DFT results

| crystal | case | method | remark | energy change on reactive adsorption of the gas-phase molecule (negative if exothermic) [eV] |
|---|---|---|---|---|
| Pt(MeCp)Me3 adsorbed on bare β-Si3N4(0001) | coverage 0.67 per nm², reacted: split into PtC9H15 (on N and Si) and H (on N), 3 Pt-C and 1 C-H bonds opened | r2SCAN+rVV10 | not checked against measurements; the surface is metastable, as it has a lower form; other products may be lower | -7.44 |